First-principles data

a free-standing (001) film of 6 cation layers cut from polar orthorhombic (Pca21) ZrO2 (polar axis c, 1×2 cell, with 2 × (OH⁻ added on the positive face and H⁺ added on the negative face), doped with 1 Ca for Zr and 1 O vacancy per 53 Å² cell, dopants in the middle layers) was studied in r²SCAN+rVV10 (remark: not checked against measurements), where its mean effective co-ordination number of calcium equals 6.0, its mean Ca–ligand bond length equals 2.303 Å, its average Bader charge on the calcium atoms equals 1.58 e, its distance from the O vacancy to the nearest Ca atom equals 3.17 Å and its average change in host bond vectors far from the dopant sites equals 0.13 Å.